Computed values

Q: What does DFT-r2SCAN give for H$_{i}$–P$_{Si}$ in ZrSiO$_{4}$ (I4$_{1}$/amd, no. 141) (charge 0, Cs symmetry, local vibrational mode: the 3rd highest of 5, a bend or wag of H across its bond to P) (remark: may lie within the host's longitudinal optical band)?
A: The share of the mode's kinetic energy (on the defect's H) is 0.83, the share of the mode's kinetic energy (on an O 1.61 Å from the defect's P, the higher in share of 2 such) is 0.08, the share of the mode's kinetic energy (on an O 1.61 Å from the defect's P, the lower in share of 2 such) is 0.08 and the angle of the motion from the c axis (for the defect's H) is 90 degrees.

Task: estimate the DFT-r2SCAN result for O$_{i}$–B$_{Si}$ in 4H-SiC (4H polytype, charge -1, Cs symmetry, local vibrational mode: the 5th highest of 5, mainly a stretch of C-B, in a phonon gap).
Answer: share of the mode's kinetic energy (on the defect's B) 0.40, share of the mode's kinetic energy (on a C 1.75 Å from the defect's B) 0.32, share of the mode's kinetic energy (on a C 1.73 Å from the defect's B) 0.03 and angle of the motion from the c axis (for the defect's B) 4 degrees

Q: What does DFT-r2SCAN give for O$_{i}$–Si$_{Hf}$ in o-HfO$_{2}$ (Pca2$_{1}$, no. 29) (charge -2, at a 3-fold site of O, C1 symmetry, local vibrational mode: the 2nd highest of 3 found about its light atoms, mostly of atoms other than the defect's Si and O) (remark: may lie within the host's longitudinal optical band)?
A: The share of the mode's kinetic energy (on a nearby O) is 0.36, the share of the mode's kinetic energy (on an O 2.44 Å from the defect's O) is 0.31, the share of the mode's kinetic energy (on an O 1.68 Å from the defect's Si) is 0.06, the share of the mode's kinetic energy (on the defect's Si) is 0.04 and the share of the mode's kinetic energy (on the defect's O) is 0.03.

Q: What does DFT-r2SCAN give for F$_{i}$–Sb$_{Si}$ in zinc-blende Si$_{0.5}$Ge$_{0.5}$ (F-43m, no. 216) (an ordered alloy, charge 0, Cs symmetry, local vibrational mode: the 4th highest of 5 found about its light atoms, in a phonon gap) (remark: the defect has a further local mode, which wasn't calculated)?
A: The share of the mode's kinetic energy (on the defect's F) is 0.49, the share of the mode's kinetic energy (on a Si 1.84 Å from the defect's F) is 0.16, the share of the mode's kinetic energy (on a nearby Ge, the higher in share of 2 such) is 0.11, the share of the mode's kinetic energy (on a nearby Ge, the lower in share of 2 such) is 0.09 and the angle of the motion from a ⟨100⟩ direction (for the defect's F) is 11 degrees.

Q: What does DFT-r2SCAN give for H$_{i}$–Na$_{Cd}$ in CdTe (charge 0, C3v symmetry, local vibrational mode: the highest of 4, mainly a stretch of Te-H)?
A: The share of the mode's kinetic energy (on the defect's H) is 0.99 and the angle of the motion from a ⟨111⟩ direction (for the defect's H) is 0 degrees.

Task: estimate the DFT-r2SCAN result for C on As's site next to O on As's site in zinc-blende AlAs (F-43m) (charge 0, Cs symmetry, local vibrational mode: the highest of 12 found about its light atoms, mainly a stretch of Al-C) (remark: further local modes may be missing).
Answer: share of the mode's kinetic energy (on the defect's C) 0.80, share of the mode's kinetic energy (on an Al 1.95 Å from the defect's C) 0.17 and angle of the motion from a ⟨111⟩ direction (for the defect's C) 27 degrees

Task: estimate the DFT-r2SCAN result for N$_{O}$–Mg$_{Al}$ in rhombohedral perovskite LaAlO$_{3}$ (charge +2, C1 symmetry, local vibrational mode: the 2nd highest of 2 found about its light atoms).
Answer: share of the mode's kinetic energy (on a nearby O) 0.47, share of the mode's kinetic energy (on an Al 1.84 Å from the defect's N) 0.19, share of the mode's kinetic energy (on the defect's N) 0.12, share of the mode's kinetic energy (on an O 1.47 Å from the defect's N) 0.07 and share of the mode's kinetic energy (on an O 1.50 Å from the defect's N) 0.04

Task: estimate the DFT-r2SCAN result for an Al$_{Zn}$ center in ZnO (charge +1, C3v symmetry, local vibrational mode: the 5th highest of 5, in a phonon gap).
Answer: share of the mode's kinetic energy (on the defect's Al) 0.28, share of the mode's kinetic energy (on an O 1.79 Å from the defect's Al, the highest in share of 4 such) 0.14, share of the mode's kinetic energy (on an O 1.79 Å from the defect's Al, the 2nd highest in share of 4 such) 0.08, share of the mode's kinetic energy (on an O 1.79 Å from the defect's Al, the 3rd highest in share of 4 such) 0.07, share of the mode's kinetic energy (on a nearby Zn) 0.07 and share of the mode's kinetic energy (on an O 1.79 Å from the defect's Al, the 4th highest in share of 4 such) 0.06